Computed values

compound & space group & case & functional & remark & reorganisation energy λ for q = -3, starting at the q = -4 equilibrium geometry [eV] & Huang–Rhys factor in charge state -3, starting from the geometry of charge state -4 & ħΩ (charge -3, -3/-4 configuration coordinate) [meV] & reorganisation energy λ for q = -4, starting at the q = -3 equilibrium geometry [eV] & Huang–Rhys factor in charge state -4, starting from the geometry of charge state -3 & ħΩ (charge -4, -3/-4 configuration coordinate) [meV] \\
\hline
monoclinic HfO2 & P21/c & Mo_Hf center, total spin moment of 1 μB in the -3 charge state and 0 μB in the -4 charge state, with a metastable structure in the -3 charge state & DD-r²SCAN & one charge is never the lowest (negative U); such values missed their lab check & 1.02 & 33 & 25 & 0.97 & 29 & 27 \\